Q: What does r²SCAN give for C at the asymmetric 35.4° grain boundary (1 -4 1)/(-11 -4 5) (Σ27) in bcc Mo (lowest arrangement found, 6.33 solute atoms per nm²) (remark: the solute changed the boundary's structure)?
A: The closest C-Mo approach is 2.06 Å, the average net Bader charge per C solute atom is -1.48 e and the mean volume of the Voronoi polyhedra centred on solute carbon atoms is 10.4 Å^3.